Calculated properties

1. Ruddlesden-Popper Sr2TiO4: r2SCANh unit-cell parameter a 3.879 Å, cell length c 12.560 Å [measured: a = 3.89, c = 12.7 Å (Ruddlesden-Popper)]
2. sursassite (Mn2Al3Si3O11(OH)3): revTPSS unit-cell parameter a 8.679 Å, lattice constant b 5.767 Å, cell length c 9.714 Å, angle between the a and c axes 109.14 degrees